Calculated properties

Zr5Ga3O in P63/mcm
functional: r2SCAN
imaginary part of the interband dielectric function at 0.5 eV: 51
imaginary part of the interband dielectric function at 0.75 eV: 38
imaginary part of the interband dielectric function at 1 eV: 29
imaginary part of the interband dielectric function at 1.25 eV: 24
imaginary part of the interband dielectric function at 1.5 eV: 21
imaginary part of the interband dielectric function at 2 eV: 19